Computed values

Q: What does r2SCAN give for TaKSi₃O₉ (P-6c2)?
A: The V/N is 14.0 Å³ per atom.